Calculated properties

Calculations on Zr$_{4}$AsSeS$_{4}$ in Cm, #8 with HSE12s yield a density of states within about 0.4 eV of the Fermi level of 0.351 states/eV per atom.
Calculations on HfVMo14 in Cmmm with AM05 yield a density of states within about 0.4 eV of the Fermi level of 0.574 states/eV per atom.
Calculations on gold on the molybdenum site in MoZrSi in Pnma, #62 (doped with 12.5% gold) with DFT (PBEsol) yield a density of states within about 0.4 eV of the Fermi level of 0.488 states/eV per atom.
Calculations on hafnium on the yttrium site in Ni$_{9}$Y$_{2}$Mg in C2/m, #12 (substituted fraction x = 1/6) with AM05 yield a density of states within about 0.4 eV of the Fermi level of 1.063 states/eV per atom.
Calculations on neutral interstitial strontium in Al$_{3}$InZn$_{4}$Sr$_{2}$ in P-4m2, #115 (30-atom simulation cell) with rev-vdW-DF2 yield a density of states within about 0.4 eV of the Fermi level of 0.385 states/eV per atom.
Calculations on a neutral lithium interstitial in Si$_{7}$C$_{5}$ in Pm, #6 (24-atom simulation cell) with DFT (PBEsol) yield a density of states within about 0.4 eV of the Fermi level of 0.152 states/eV per atom.
With SCAN+rVV10, we obtain for RhIr$_{4}$La$_{2}$Ge$_{3}$ in P-4m2, #115 a density of states within about 0.4 eV of the Fermi level of 0.531 states/eV per atom.
Calculations on AgRh$_{2}$Hf in P4/mmm, #123 with DFT (r2SCAN) yield a density of states within about 0.4 eV of the Fermi level of 0.805 states/eV per atom.
With DFT (r2SCAN), we obtain for nickel on the palladium site in In$_{7}$Pd$_{3}$ in Im-3m, #229 (substituted fraction x = 1/12) a density of states within about 0.4 eV of the Fermi level of 0.224 states/eV per atom.
Calculations on CuAgIr$_{4}$ in Amm2, #38 with GAM yield a density of states within about 0.4 eV of the Fermi level of 1.310 states/eV per atom.
With DFT (r2SCAN), we obtain for AlCu$_{2}$Ni in I-4m2, #119 a density of states within about 0.4 eV of the Fermi level of 0.388 states/eV per atom.
Calculations on a neutral aluminum monovacancy (next to 6 Al, 2 Cu and 2 Pt) in Al$_{10}$Cu$_{2}$Pt$_{3}$ in I4/mmm, #139 (30-atom simulation cell) with DFT (PBEsol) yield a density of states within about 0.4 eV of the Fermi level of 0.370 states/eV per atom.